Simulation summary

Within r2SCAN+rVV10, Sr2C13O2 [P321] is found to have a sliding energy barrier of 0.02 meV/Å² and an interlayer sliding barrier (at the harder gap if there are two) of 0.02 meV/Å².